[r2SCAN] amorphous In-Ga-Zn oxide (In:Ga:Zn = 1:3:6), O atom (neighbours Zn at 1.85 Å (which has 3 O), Zn at 1.98 Å (5 O), In at 2.17 Å (4 O); 2.78 Å from the defect) at an O vacancy holding one H (charge 0; as H on metal; the missing O was bonded to 1 In, 1 Ga and 2 Zn; nearest metals Ga at 1.9 Å, Zn at 2.0 Å, Zn at 2.3 Å, In at 2.8 Å and Ga at 3.6 Å) (remark: not checked against measurements; a learned potential made the glass; it may ionize in a larger cell; this form is never the stable one in HSE06): isotropic ¹⁷O hyperfine constant a_iso = -71.3 MHz, oxygen-17 principal hyperfine parameter A of smallest magnitude = -61.0 MHz, ¹⁷O HFC tensor principal value of intermediate magnitude = -61.3 MHz, largest-magnitude principal component of the oxygen-17 hyperfine interaction = -91.5 MHz